[LDA] rhombohedral AgAlS2 (silver aluminum sulfide) in R3m: calculated E_gap = 1.44 eV; vs experimental value: AgAlS2 (chalcopyrite, I-42d): band gap 3.13 eV
[LDA] rhombohedral Cd4SSe2Te in R3m, (10-10) biaxial strain, ε = +1%: calculated E_gap = 0.00 eV